Calculations on hexagonal InTi₃Bi₅ (P6/mmm, no. 191) with hybrid DFT (HSE06) (remark: doubtful: it includes the strain energy of another functional's geometry) yield a formation energy of -0.16 eV/atom.
With SevenNet-0 (machine-learned potential), we obtain for rhombohedral Mg₃HgZnS₅ (R3m, no. 160) a formation energy of -1.02 eV/atom.